Computed values

An O atom (bonded to 1 In, 1 Ga and 1 Zn at 1.92 to 2.16 Å) in amorphous In-Ga-Zn oxide (In:Ga:Zn = 1:2:1) (defect-free, quenched sample 1) was studied in DFT-r2SCAN (remark: such values missed their lab check; a learned potential made the glass), where its quadrupole coupling C_Q of ¹⁷O equals 5.25 MHz and its field-gradient asymmetry η equals 0.51.
Within rev-vdW-DF2, the decomposition of surface-bound CH₃C to surface-bound CH₂C and hydrogen adatom on Mo(111) is found to have a C-H distance in the transition state (breaking bond) of 1.54 Å, a magnitude of the transition state's imaginary frequency (rigid slab) of 985 cm-1, a net Bader charge on the adsorbate in the transition state of -1.20 e and a zero-point correction to the forward barrier of -0.13 eV.